DFT results

When the dipolar dissociation (DD) channel e⁻ + SeOF<sub>2</sub> → F⁻ + [SeOF]⁺ + e⁻ (gas phase) is calculated with B2GP-PLYP-D3(BJ)//ωB97X-D3(BJ) (remark: not checked against measurements), the thermochemical threshold energy at 0 K is 10.09 eV.
When an O atom (neighbours Ga at 1.89 Å (which has 4 O), Zn at 1.95 Å (4 O), In at 2.30 Å (6 O), In at 2.50 Å (5 O); 3.98 Å from the defect) at an O vacancy (charge +2; the missing O was bonded to 3 In and 1 Zn; nearest metals In at 2.1 Å, Zn at 2.2 Å, In at 2.4 Å, In at 2.9 Å and Ga at 3.0 Å) in amorphous InGaZnO<sub>4</sub> (spectral broadening 1 eV, measured ZnO peak used as the energy calibration standard) is calculated with LAK with a full core hole on r²SCAN geometries (remark: such values missed their lab check; a learned potential made the glass), the onset of the O K-edge absorption (where the cross-section reaches 0.25 Mb) is 531.29 eV, the centroid of the O K-edge absorption (over 528 to 548 eV) is 538.48 eV, the peak energy of the O K-edge absorption (1st of 3 peaks) is 532.6 eV, the peak energy of the O K-edge absorption (2nd of 3 peaks) is 538.2 eV and the peak energy of the O K-edge absorption (3rd of 3 peaks) is 540.4 eV.
We ran HSE06 on a threefold-coordinated Si atom (C_3≡Si•) near the interface of SiO<sub>2</sub> on polar 4H-SiC faces (0.8 Å into the 4H-SiC from interface 1, the Si face, (0001), of 4H-SiC against SiO2, total charge 0, reaction: Si• + NH3 → Si-NH2 + H) (remark: one path at one site in one model; an end point may not be fully relaxed; the path dips below its start; not checked against measurements) and found that its reaction energy (final less initial state) is 1.81 eV.
When Hf incorporated on the Ni sublattice (HfNi) in NiSi (nickel monosilicide) [Pnma, no. 62] is calculated with r²SCAN + defect scattering theory (remark: not checked against measurements), the residual resistivity in the dilute limit (averaged over directions) is 43.3 μΩ cm per at.%, the residual resistivity in the dilute limit (along a) is 34.3 μΩ cm per at.%, the residual resistivity in the dilute limit (along b) is 48.3 μΩ cm per at.% and the residual resistivity in the dilute limit (along c) is 47.2 μΩ cm per at.%.
When the band of the antisymmetric deformation of CH3 bonded to O (mixed with the antisymmetric deformation of CH3 bonded to C; 2 modes per cell) at the reacting site after the step N-H* + Hf(MeCp)2Me(OMe) → N-Hf(MeCp)2(OMe)* + CH4 on β-phase Si<sub>3</sub>N<sub>4</sub> (0001) surface with areal densities of 6.0 NH<sub>2</sub>/nm² and 6.0 NH/nm² (1.5 nm² per periodic cell) is calculated with r²SCAN+rVV10 (remark: such values missed their lab check in r2SCAN+rVV10; the product may have lower forms), the harmonic wavenumber of the band's lowest mode is 1473 cm-1 and the harmonic wavenumber of the band's highest mode is 1488 cm-1.
When the reaction Hf(NMe2)4 → HfC8H24N4(H)* (in which the surface's O-H bond parts, with what it took from the surface in brackets; Hf(NMe2)4 = tetrakis(dimethylamido)hafnium) at a full inhibitor layer of hexafluoroacetylacetone (enol) (bound by Hhfac + OH* → C5HO2F6* + H2O; 2.5 per nm²) on a-HfO<sub>2</sub> with an OH site density of 6.7 sites/nm² (in-plane cell area 1.19 nm²) is calculated with r²SCAN+rVV10 (remark: an unconfirmed saddle; one patch of a glass that a learned potential made), the Bader charge of the reacting O atom at the transition state is -1.30 e, the Bader charge of the reacting H atom at the transition state is 0.56 e and the Bader charge of the reacting N atom at the transition state is -1.20 e.
We ran r2SCAN on one added water molecule (whole or as two hydroxyls) in amorphous In-Ga oxide (In:Ga = 3:1) (charge 0, as two hydroxyls, with O bonded to Ga at 1.97 Å, In at 2.23 Å, In at 2.63 Å, and O bonded to Ga at 1.91 Å, In at 2.28 Å) (remark: a learned potential made the glass) and found that its highest harmonic wavenumber of the defect's atoms, with the host held is 3622 cm-1 and its mean Bader charge of that O is -1.29 e.
We ran PBEsol ΔSCF on r²SCAN+rVV10 geometries on a Cl atom (in Cl4Mo; bonded to Mo, and to Mo of the surface) of reacted MoCl5 (split into Cl4Mo (on Mo and O) and Cl (on Mo)) on Mo(110) slab with a p(2×1) array of O adatoms in threefold-coordinated hollows (½ monolayer) (coverage 0.89 × 10¹⁴ cm⁻²) (remark: not checked against measurements; other products may be lower) and found that its core-level Cl 2p3/2 binding-energy shift (relative to Cl bonded to H in gaseous HCl, after adding the adsorbate-free surface's work function) is -3.47 eV.
When the O–vacancy complex (ON–VN) in sinoite (disilicon dinitride oxide) (charge -1, spin 1/2, about C1 symmetry, nucleus: Si with 1 O at 1.64 Å and 3 N at 1.69 to 1.75 Å, 3.31 Å from the atom with the most spin) is calculated with r²SCAN on HSE06 geometries, the net spin on the atom (in its Voronoi cell) is 0.022 electrons.
When the surface reaction Ir(CH<sub>2</sub>CHCH<sub>2</sub>)(CO)<sub>3</sub>(a) → Ir(CO)<sub>3</sub>(a) + CH<sub>2</sub>CHCH<sub>2</sub>(a) over Si-terminated IrSi(011) (axes b < a < c) is calculated with r²SCAN+rVV10//rev-vdW-DF2 (remark: this method puts whole depositions too far uphill), the reaction energy (each species adsorbed separately) is -1.21 eV.
When an S atom (in C12H15HfS; bonded to H and Hf; accepting 2 H bonds from O) of the adsorbed product of the step O-Hf(MeCp)2(OMe)* + H2S → O-Hf(MeCp)2(SH)* + MeOH (earlier: Hf(MeCp)2Me(OMe) binds at O-H and loses Me as CH4) on α-cristobalite SiO2(101) with 4.9 single silanols per nm² (coverage 0.61 per nm²) is calculated with r²SCAN on r²SCAN+rVV10 geometries (remark: the product may have lower forms), the Bader charge of S (ground state) is -0.56 e, the Bader charge of S (with the core hole, counting its charge) is -0.34 e and the adsorbate's gain of Bader electrons with the core hole (which overstates the charge transfer) is 0.13.
We ran LDA on vacancy-compensated Be-substituted B1-AlN (dopant cation fraction 6.25%, 2.08% of N sites empty) (unstressed, disorder represented by a single Al<sub>45</sub>Be<sub>3</sub>N<sub>47</sub> quasirandom cell) (remark: the same calculation in r2SCAN+rVV10 missed its lab check) and found that its energy relative to the wurtzite phase is 177.9 meV per formula unit.
When the Pt–H complex (Pt<sub>Si</sub>–H<sub>i</sub>) in c-silicon (charge 0, spin 1/2, about Cs symmetry, nucleus: Si with 4 Si at 2.35 to 2.36 Å, 3.95 Å from the atom with the most spin, mean of 2 alike) is calculated with PBEsol on HSE06 geometries (remark: the isotropic part lacks core polarization), the isotropic ²⁹Si hyperfine coupling a is -13.8 MHz and the axial ²⁹Si hyperfine coupling b (A∥ = a + 2b) is -2.87 MHz.
We ran optB88-vdW//rev-vdW-DF2 on the reaction HN(CH3)2* → CH3NHCH2* + H* on Ru(10-11) (remark: the same calculation in rev-vdW-DF2 missed its lab check) and found that its activation barrier from the adsorbed reactant is 0.64 eV and its energy of the transition state relative to the gas-phase reactant is -0.91 eV.
When gaseous OsI⁺ (quintet, cation of: osmium monoiodide) is calculated with ωB97X-D3(BJ), the Hirshfeld charge on the Os atom is 0.69 e, the Hirshfeld charge on the I atom is 0.32 e, the Hirshfeld spin population on the Os atom is 3.50 and the Hirshfeld spin population on the I atom is 0.50.
We ran PBEsol on Mo<sub>2</sub>OsB<sub>2</sub> [Pnnm, no. 58] (r²SCAN meta-GGA geometry, axes labelled b, a, c from longest to shortest) and found that its ballistic conductance per area (across the (001) plane) is 0.715 ×10¹⁵ S/m², its ballistic conductance per area (across the (100) plane) is 0.478 ×10¹⁵ S/m², its ballistic conductance per area (across the (010) plane) is 0.593 ×10¹⁵ S/m², its ballistic conductance per area (across the (110) plane) is 0.533 ×10¹⁵ S/m², its ballistic conductance per area (across the (101) plane) is 0.677 ×10¹⁵ S/m² and its ballistic conductance per area (across the (011) plane) is 0.703 ×10¹⁵ S/m².
When Sn<sub>i</sub> migration in A-lanthana (path: the lowest for long-range travel within one plane, charge +4) is calculated with r2SCAN (remark: a rival form or path lies close; not checked against measurements), the migration barrier at a hydrostatic volume change of -1.5% is 1.653 eV, the migration barrier at a hydrostatic volume change of +1.5% is 1.453 eV, the migration barrier at -2% biaxial strain in the (001) plane is 1.604 eV, the migration barrier at -1% strain under uniaxial stress along [100] in the most favourable orientation is 1.522 eV and the migration barrier at +1% strain under uniaxial stress along [100] in the most favourable orientation is 1.506 eV.
When the reaction O(surface) + F2(g) → 2 F(surface) + 1/2 O2(g) on initially bare bixbyite In2O3(111), after replacing 1.7 O per nm² by 2 F each (1.78 nm² cell) is calculated with rev-vdW-DF2//r²SCAN+rVV10 (remark: not checked against measurements), the mean reaction energy (from zero up to this coverage) is -4.92 eV.
We ran r²SCAN+rVV10 on Nb_5 cluster on the clean TiN(100) surface (most stable structure located, not reacted with the substrate) (remark: this method missed its lab check) and found that its binding energy per atom against isolated adatoms (positive if bound) is 1.96 eV, its energy to detach one atom as an isolated adatom is 1.72 eV, its energy per atom relative to the bulk metal is 1.56 eV, its binding energy per atom against free atoms (positive if bound) is 5.20 eV and its energy to split into adsorbed clusters of 3 and 2 atoms is 2.87 eV.
When the gas-phase reaction Hf(NEtMe)4 → Hf(NEtMe)3 + NEtMe is calculated with ωB97M-V//PBE0-D3(BJ) (remark: not checked against measurements), the bond dissociation enthalpy at 298 K is 398.1 kJ/mol, the Gibbs energy of reaction at 298 K and 1 bar is 337 kJ/mol, the Gibbs energy of reaction at 500 K and 1 bar is 293 kJ/mol and the Gibbs energy of reaction at 700 K and 1 bar is 251 kJ/mol.
When zinc blende GaN with Dy on 8.33% of the cation sites (stress-free, one quasi-random Ga44Dy4N48 cell) is calculated with r²SCAN+rVV10, the volume per cation site is 23.57 Å³.
We ran ωB97X-D3(BJ) on gaseous 2-C4F8⁻ (doublet, anion of: (E)-octafluoro-2-butene) (remark: the ion is twisted about the double bond) and found that its lowest Hirshfeld spin population on one C atom is 0.05 and its highest Hirshfeld spin population on one C atom is 0.33.
When La<sub>2</sub>MgNi<sub>2</sub> [P4/mbm, no. 127] (r2SCAN-relaxed structure) is calculated with r2SCAN, the product ρλ of resistivity and mean free path (constant mean free path, along a) is 19.7 ×10⁻¹⁶ Ω m², the product ρλ of resistivity and mean free path (constant mean free path, along c) is 14.0 ×10⁻¹⁶ Ω m² and the product ρλ of resistivity and mean free path (constant mean free path, from the conductivity's mean over directions) is 17.4 ×10⁻¹⁶ Ω m².
We ran r²SCAN+rVV10 on Ta_2 cluster supported on a MoS<sub>2</sub> monolayer (remark: this method missed its lab check; reactions weren't searched for, so a lower one may exist) and found that its energy of a form that breaks surface bonds, relative to the lowest intact form is -4.10 eV.
When the reaction [C5H9O2]* + HfCl4 → Cl* + [C5H9O2]HfCl3* at a full inhibitor layer of pivalic acid (bound by tBuCOOH → C5H9O2* + ½ H2; 3.4 per nm²) on bare Cu(111) (1.48 nm² cell, gas at 10 Pa) is calculated with transition-state theory on optB88-vdW//r²SCAN+rVV10 (remark: not checked against measurements; a chelated product may be lower; a product has no bond to the surface, and might desorb; from a constrained structure, not a true saddle; the top may be a constrained point on the way into the layer; with estimated vibrations), the log10 of the reverse rate constant in s⁻¹ (250 °C) is 2.0.
We ran r²SCAN+rVV10 on N<sub>2</sub> adsorbate on a hydroxylated α-Al<sub>2</sub>O<sub>3</sub>(0001) surface with a bridging OH coverage of 15.3 per nm² (non-dissociative adsorption, θ = 0.73 nm⁻²) (remark: not checked against measurements) and found that its adsorption energy (negative if bound) is -0.15 eV.
We ran r2SCAN on Mg<sub>2</sub>Au [Pnma, no. 62] (structure optimized with r2SCAN, axes chosen so that c > a > b) and found that its product ρλ of resistivity and mean free path (constant mean free path, along a) is 12.0 ×10⁻¹⁶ Ω m², its product ρλ of resistivity and mean free path (constant mean free path, along b) is 10.1 ×10⁻¹⁶ Ω m², its product ρλ of resistivity and mean free path (constant mean free path, along c) is 10.3 ×10⁻¹⁶ Ω m² and its product ρλ of resistivity and mean free path (constant mean free path, from the conductivity's mean over directions) is 10.8 ×10⁻¹⁶ Ω m².
When pseudomorphic Ti/Pd(110) is calculated with RPBE (remark: the same calculation in r2SCAN+rVV10 missed its lab check on wetting; the program warned about an electronic state; the slab's magnetism may be an artefact), the energy per atom to add monolayer 1 from the unstrained bulk metal (negative if it wets) is -0.94 eV, the change in surface energy from the first monolayer, against the bulk metal is -1.34 J/m², the binding energy per atom of the first monolayer against free atoms (positive if bound) is 5.75 eV and the energy per atom to bury the first monolayer under the substrate's top layer is -0.89 eV.
We ran r²SCAN+rVV10 on one Na atom on suspended graphene bearing a triple-vacancy defect (at the top of the penetration barrier) and found that its distance from the sheet's mid-plane is 0.11 Å, its Bader charge of Na is 0.84 e, its Hirshfeld moment of Na is 0.09 μB, its net spin moment is 1 μB, its shortest Na-C distance is 2.03 Å and its deformation energy of the sheet is 0.78 eV.
We ran ωB97M-V/SMD//B3LYP-D4 on the aqueous cleavage of the Si-O bond of Si(OH)F2-OSiH3 (a cluster model of SiO2) by two HF (3 further explicit waters, etchant at 1 mol/L, its parts already together, associative path) (remark: this method missed its lab check; a structure keeps a stray imaginary mode) and found that its electronic energy of the third intermediate relative to the separated reactants (adduct) is -50.7 kJ/mol.
When a C atom (in C14H17Ru; bonded to H, 2 C and Ru, and to Ir of the surface) of the adsorbed product of the step Ru(EtCp)2 → C14H17Ru* + H* (Ru(EtCp)2 dissociates at a C-H bond of an ethyl's CH3) on bare Ir(111) slab (coverage 0.98 × 10¹⁴ cm⁻²) is calculated with r²SCAN+rVV10 (remark: the product may have lower forms), the bond length C-H is 1.14 Å, the bond length C-C is 1.46 Å, the bond length C-Ru is 2.21 Å, the bond length C-Ir (to the surface) is 2.25 Å and the height above the adsorbate-free surface's top heavy atom is 2.3 Å.
When V_O with NH added, near the amorphous HfO<sub>2</sub>/amorphous InGa<sub>3</sub>Zn<sub>2</sub>O<sub>8</sub> interface (0.7 Å deep in a-InGa<sub>3</sub>Zn<sub>2</sub>O<sub>8</sub>, measured from interface 1) is calculated with TASK (remark: one site in one model; shallow levels aren't counted; the passivant doesn't stay bonded at the defect; includes a wider rearrangement of the stack), the stable charge with the Fermi level at the VBM of amorphous InGa3Zn2O8 is 4 e and the stable charge with the Fermi level at the CBM of amorphous InGa3Zn2O8 is 0.00 e.